DFT results

## monoclinic yttrium orthoniobate (P2/c), starting from a monoclinic Pc cell
SevenNet-0 (machine-learned potential) results
energy relative to the P2/c structure: 0.00 meV/atom